{"compound": "cubic AlCo3", "space_group": "Pm-3m", "system": "ε_biax = +1.5% in the (001) plane", "method": "DFT (LDA)", "density of states within about 0.2 eV of the Fermi energy [states/eV per atom]": 1.764, "Fermi velocity averaged over the Fermi surface [10⁵ m/s]": 1.566, "spin polarization near EF [%]": -58.33, "largest on-site spin moment [Bohr magnetons]": 1.260, "MCA energy (positive for easy-axis anisotropy) [meV per atom]": 0.020, "magnetocrystalline anisotropy constant K (K > 0 for an easy axis) [MJ/m³]": 0.296}